Simulation summary

HSE06 gives interstitial Ge (Ge_i) in zinc-blende Si0.5Ge0.5 (an ordered alloy, charge +1, spin 1/2, about Cs symmetry, nucleus: Ge with 4 Ge at 2.44 to 2.60 Å and 1 Si at 2.47 Å, part of the defect, 2.47 Å from the atom with the most spin) (remark: this charge is never the stable one; the isotropic part lacks core polarization) an isotropic ⁷³Ge hyperfine constant of -33.1 MHz and an anisotropic ⁷³Ge hyperfine coupling constant b (A∥ = a + 2b) of -1.61 MHz.